Calculated properties

InTc3O12 (R3c, rhombohedral); r²SCAN; principal EFG component Vzz at the In site -1.08 ×10²¹ V/m²; ηQ(In) 0.00; magnitude of CQ(In) 20.2 MHz; frequency of the uppermost In NQR line 3.37 MHz; principal EFG component Vzz at the Tc site -2.93 ×10²¹ V/m²; ηQ(Tc) 0.29
Mg3Au2Zn3 (Cmcm, orthorhombic); r²SCAN; ρλ along the worst axis 15.6 ×10⁻¹⁶ Ω m²
TiTaTe4 (P2/m); r²SCAN+rVV10; average interband ε₂ between 800 and 2500 nm 15
K2HfF6 (Fm-3m); r²SCAN; SOC-corrected cohesive energy 5.06 eV/atom